crystal & functional & remark & result \\
\hline
AlGaAs$_{2}$(112) [zincblende (110)]/CuAlSe$_{2}$(110) heterojunction, fit 2 & r2SCAN+rVV10 with HSE06 band edges & not checked against measurements & VBO (film relative to the substrate) 0.51 eV; CBO (film relative to the substrate) -0.05 eV \\
Ba$_{3}$P$_{2}$O$_{8}$(0001)/Bi$_{2}$Te$_{2}$S(0001) heterojunction & r2SCAN+rVV10 with HSE06 band edges & - & VBO (film relative to the substrate) -0.30 eV \\
CuInS$_{2}$(103)/AgAlS$_{2}$(103) heterojunction & r2SCAN+rVV10 with HSE06 band edges & not checked against measurements & VBO (film relative to the substrate) 0.89 eV; CBO (film relative to the substrate) -1.12 eV \\
I4/mmm OsAl2(001) on F-43m ZnS(110) & r2SCAN+rVV10 with HSE06 band edges & - & VBO (film relative to the substrate) 1.36 eV; CBO (film relative to the substrate) -1.01 eV \\
AgInS$_{2}$(110)/AlInP$_{2}$(100) [zincblende (110)] heterojunction & r2SCAN+rVV10 & not checked against measurements & VBO (film relative to the substrate) -0.25 eV; CBO (film relative to the substrate) -1.26 eV \\
MoO$_{3}$(100)/cubic PbTiO$_{3}$(110) heterojunction & r2SCAN+rVV10 with HSE06 band edges & - & VBO (film relative to the substrate) -2.84 eV; CBO (film relative to the substrate) -2.35 eV \\
MgGeAs$_{2}$(001)/ZnSnAs$_{2}$(100) heterojunction & r2SCAN+rVV10 with HSE06 band edges & not checked against measurements & VBO (film relative to the substrate) -0.27 eV; CBO (film relative to the substrate) 0.60 eV \\
AlAs(110)/AlInP$_{2}$(112) [zincblende (110)] heterojunction & r2SCAN+rVV10 with dielectric-dependent hybrid r2SCAN band edges & not checked against measurements & VBO (film relative to the substrate) 0.10 eV; CBO (film relative to the substrate) -0.03 eV \\
MgSiAs$_{2}$(110)/AgGaS$_{2}$(110) heterojunction, fit 2 & DFT-HSE06 & this method missed its lab check & VBO (film relative to the substrate) 0.89 eV; CBO (film relative to the substrate) 0.36 eV \\
Al$_{4}$C$_{3}$(0001)/Ge$_{2}$Sb$_{2}$Te$_{5}$(0001) heterojunction & r2SCAN+rVV10 with HSE06 band edges & - & VBO (film relative to the substrate) 0.02 eV; CBO (film relative to the substrate) 1.83 eV \\
ZnTe(110)/AlInAs$_{2}$(100) [zincblende (110)] heterojunction, fit 3 & r2SCAN+rVV10 with HSE06 band edges & this method missed its lab check & VBO (film relative to the substrate) -0.07 eV; CBO (film relative to the substrate) 0.57 eV \\
BaAu$_{2}$O$_{4}$(112)/ScVO$_{4}$(101) heterojunction & r2SCAN+rVV10 with HSE06 band edges & - & VBO (film relative to the substrate) 0.99 eV; CBO (film relative to the substrate) -0.14 eV \\
rhombohedral MoS$_{2}$(0001)/AgI(111)B heterojunction & r2SCAN+rVV10 with HSE06 band edges & - & VBO (film relative to the substrate) 0.05 eV; CBO (film relative to the substrate) -0.81 eV \\
I-42d CdSnAs2(100) on F-43m InAs(100), fit 3 & r2SCAN+rVV10 with HSE06 band edges & not checked against measurements & VBO (film relative to the substrate) 0.12 eV; CBO (film relative to the substrate) 0.02 eV \\
I4/mmm K2HgO2(001) on Pnma SrCaSi(001) & r2SCAN+rVV10 with HSE06 band edges & - & VBO (film relative to the substrate) -2.86 eV; CBO (film relative to the substrate) -0.42 eV \\
Si$_{3}$Ge(112) [diamond structure (110)]/GdGaO$_{3}$(001) heterojunction & r2SCAN+rVV10 with HSE06 band edges & 4f levels left out & VBO (film relative to the substrate) 4.16 eV; CBO (film relative to the substrate) -0.84 eV \\
R-3m SmSI(0001) on P63mc BeO(10-10) & r2SCAN+rVV10 with HSE06 band edges & 4f levels left out & VBO (film relative to the substrate) 1.89 eV; CBO (film relative to the substrate) -4.53 eV \\
I4mm BaSrTi2O6(110) [perovskite (100)] on Fd-3m Ge(100) & r2SCAN+rVV10 with HSE06 band edges & - & VBO (film relative to the substrate) -3.11 eV; CBO (film relative to the substrate) -0.48 eV \\
Sb$_{2}$Se$_{3}$(100)/cubic GeTe(100) heterojunction & r2SCAN+rVV10 with HSE06 band edges & - & VBO (film relative to the substrate) -1.24 eV; CBO (film relative to the substrate) -0.18 eV \\
PbS(100)/rhombohedral BaTiO$_{3}$(11$\bar{2}$0) heterojunction & r2SCAN+rVV10 with HSE06 band edges & - & VBO (film relative to the substrate) 2.91 eV \\
Sc$_{2}$O$_{3}$(110)/SiO$_{2}$(100) (I$\bar{4}$2d) heterojunction & r2SCAN+rVV10 with HSE06 band edges & - & VBO (film relative to the substrate) 0.79 eV; CBO (film relative to the substrate) -1.35 eV \\
ZnO(10$\bar{1}$0)/Zr$_{3}$N$_{4}$(100) heterojunction & r2SCAN+rVV10 with HSE06 band edges & - & VBO (film relative to the substrate) -1.32 eV; CBO (film relative to the substrate) -0.75 eV \\
Fd-3m Si(100) on Pca21 PtGeSe(010) & r2SCAN+rVV10 with HSE06 band edges & - & VBO (film relative to the substrate) 0.36 eV; CBO (film relative to the substrate) 0.58 eV \\
AlP(110)/CuGaS$_{2}$(110) heterojunction & r2SCAN+rVV10 with dielectric-dependent hybrid r2SCAN band edges & - & VBO (film relative to the substrate) -0.25 eV \\
BaMg$_{2}$Sb$_{2}$(0001)/WS$_{2}$(0001) heterojunction & r2SCAN+rVV10 with HSE06 band edges & - & VBO (film relative to the substrate) 1.16 eV; CBO (film relative to the substrate) 0.82 eV \\
Sr$_{3}$Ti$_{2}$O$_{7}$(001)/Zn$_{2}$SnO$_{4}$(001) [spinel (100)] heterojunction & r2SCAN+rVV10 with HSE06 band edges & - & VBO (film relative to the substrate) 0.10 eV; CBO (film relative to the substrate) 0.74 eV \\
GaP(100)/cubic PbTiO$_{3}$(100) heterojunction & r2SCAN+rVV10 with HSE06 band edges & - & VBO (film relative to the substrate) 1.48 eV; CBO (film relative to the substrate) 0.98 eV \\
F-43m TiPtGe(110) on I4/mmm La2O2Te(103) & r2SCAN+rVV10 with HSE06 band edges & - & VBO (film relative to the substrate) 1.24 eV; CBO (film relative to the substrate) 0.13 eV \\
InGaP$_{2}$(112) [zincblende (110)]/Ga$_{2}$AsP(100) [zincblende (110)] heterojunction, fit 3 & r2SCAN+rVV10 & not checked against measurements & VBO (film relative to the substrate) -0.14 eV; CBO (film relative to the substrate) -0.15 eV \\
Pr$_{2}$O$_{2}$S(0001)/InSe(0001) (P6$_{3}$/mmc) heterojunction & r2SCAN+rVV10 with HSE06 band edges & 4f levels left out & VBO (film relative to the substrate) 0.34 eV; CBO (film relative to the substrate) 3.09 eV \\
CdCN$_{2}$(01$\bar{1}$2)/TbN(100) heterojunction & r2SCAN+rVV10 with HSE06 band edges & 4f levels left out & VBO (film relative to the substrate) -1.44 eV; CBO (film relative to the substrate) 1.43 eV \\
cubic CdS(110)/BaHCl(101) heterojunction & r2SCAN+rVV10 with HSE06 band edges & - & VBO (film relative to the substrate) 0.72 eV; CBO (film relative to the substrate) -1.60 eV \\